DFT results

According to r2SCAN, MgHgTe2 (P3m1) (at 3 GPa) (remark: without LO-TO splitting) has a highest zone-center phonon frequency of 271 cm⁻¹.